Simulation summary

- lanthanum gold telluride La5AuTe4 [I4/m, No. 87]: r2SCAN+rVV10 states at Fermi level with spin-orbit coupling 0.43 per eV per atom
- MgHfIrPt intermetallic [I-4m2, No. 119]: DFT (r2SCAN) states at Fermi level with spin-orbit coupling 0.24 per eV per atom, cohesive energy with spin-orbit coupling 5.77 eV/atom
- LaNiCuSn2 intermetallic [P4/nmm, No. 129]: DFT (r2SCAN) states at Fermi level with spin-orbit coupling 0.42 per eV per atom
- barium strontium tin oxide Ba2SrSnO [Imma, No. 74]: r2SCAN+rVV10 states at Fermi level with spin-orbit coupling 0.02 per eV per atom
- BaSr4Al5Sn intermetallic [P-6m2, No. 187]: DFT (r2SCAN) states at Fermi level with spin-orbit coupling 0.37 per eV per atom
- SrAgAu2Al intermetallic [I-4m2, No. 119]: DFT (r2SCAN) states at Fermi level with spin-orbit coupling 0.33 per eV per atom
- Y3PtAu2 intermetallic [P4/mmm, No. 123]: DFT (r2SCAN) states at Fermi level with spin-orbit coupling 0.56 per eV per atom
- HgBePO4 [Pna21, No. 33]: DFT (r2SCAN) states at Fermi level with spin-orbit coupling 0.04 per eV per atom
- Hf2Pt3Cu intermetallic [P4mm, No. 99]: DFT (r2SCAN) states at Fermi level with spin-orbit coupling 0.29 per eV per atom, cohesive energy with spin-orbit coupling 6.21 eV/atom
- calcium platinum gallium germanide Ca2Pt2GaGe3 [Cm, No. 8]: DFT (r2SCAN) states at Fermi level with spin-orbit coupling 0.34 per eV per atom
- WPt3 intermetallic [Pmmn, No. 59]: DFT (r2SCAN) states at Fermi level with spin-orbit coupling 0.65 per eV per atom, cohesive energy with spin-orbit coupling 6.02 eV/atom
- calcium platinum indium germanide Ca2Pt3InGe4 [P-4m2, No. 115]: DFT (r2SCAN) states at Fermi level with spin-orbit coupling 0.37 per eV per atom
- ordered Hf0.5Ti0.5AsTe [Imm2, No. 44]: DFT (r2SCAN) states at Fermi level with spin-orbit coupling 0.11 per eV per atom
- Zr3BiN [Cmcm]: DFT (r2SCAN) states at Fermi level with spin-orbit coupling 0.55 per eV per atom
- Li2Mg2RuPdSn2 [P-4m2, No. 115]: DFT (r2SCAN) states at Fermi level with spin-orbit coupling 0.44 per eV per atom
- LaGeSb [Cmcm, No. 63]: r2SCAN+rVV10 states at Fermi level with spin-orbit coupling 0.29 per eV per atom